Computed values

Zn2ScGe2 [P-3m1, trigonal] | r2SCAN | volume: 18.6 Å³/atom
(110)-oriented CoNd2BaO5 surface [Immm, orthorhombic] | r2SCAN (remark: may be polar) | surface energy: 0.98 J/m2
PdNi4Hf [F-43m, cubic] | r2SCAN | largest atomic moment: 0.36 μB | magnetisation: 0.18 T | size of the spin polarisation at Fermi level: 55 % | lead of parallel spins over the best other order: 4 meV per magnetic atom
(20-1)-oriented In2Zn3Te6 surface [C2, monoclinic] | r2SCAN+rVV10 | ionization energy: 5.35 eV
SrLaAl [P63/mmc], (11-23) surface | r2SCAN | work function: 2.70 eV
MoScSi [Pnma, orthorhombic] | r2SCAN | net magnetic moment: 0.00 μB/atom
Sr3PtZn2 [Pnma] | r2SCAN | formation energy: -0.48 eV/atom
Bi3Th5 [P63/mcm, hexagonal] | r2SCAN+rVV10 | surface energy of the lowest termination of the easiest face: 1.02 J/m²
ilmenite-type ZnSnO3 [R-3] | an optimally tuned hybrid (PBE-based) | tuned share of exact exchange at short range: 24.3 % | spread of the Wannier function that it's tuned on: 0.98 Å²
ZrCa2O3 [Immm, orthorhombic] | r2SCAN | net magnetic moment: 0.00 μB/atom
GaNi2Mg3 [Fd-3m, cubic] | r2SCAN | formation energy: -0.30 eV/atom
BiAuO2 [Cmcm] | DD-RSH-CAM with spin-orbit coupling | theoretical excess of the least direct gap over the band gap by DD-RSH-CAM: 0.62 eV